Calculated properties

Formula	Space group	Case	Functional	Result
InCuSSe	C2/m	-	r2SCAN	atomic volume 21.8 Å³/atom
Mg2Cd2ZnTe5	Imm2	-	vdW-DF-cx	atomic volume 32.9 Å³/atom
Sr5Ba	P4/mmm	on the lattice of Sr5Ca	PBEsol	K0 15 GPa
MnIr4CuGa2	P4/mmm	-	r2SCAN	enthalpy of formation -0.36 eV/atom